## O vacancy near the interface of monoclinic HfO2(001) on amorphous SiO2, site bonded to 2 Hf atoms, 0.8 Å on the monoclinic HfO2 side of interface 2
r²SCAN results
remark: one site in one model; the same calculation in HSE06 missed its lab check
trap energy above the monoclinic HfO2 valence band, +2/+1 transition: 2.85 eV
trap energy above the monoclinic HfO2 valence band, +1/0 transition: 3.47 eV
trap energy above the monoclinic HfO2 valence band, 0/-1 transition: 4.57 eV